KSrVO4 (P212121) | HSE06 | calculated smallest valence-to-conduction band separation at the same k-point: 5.51 eV
Ta4GaSi (P4/mcc), (211) surface | r2SCAN | surface formation energy: 2.65 J/m^2
Mg2CdSeS2 (#36), (310) face | r2SCAN | surface formation energy: 0.51 J/m^2
Sc8CN3 (R-3m) | r2SCAN | elongation ratio of the Wulff shape: 1 | flatness of the equilibrium crystal shape: 1.13 | Wulff-shape surface energy Σγ_hkl A_hkl/ΣA_hkl: 1.332 J/m^2 | formation energy of a 5 nm nanoparticle: -1.028 eV atom⁻¹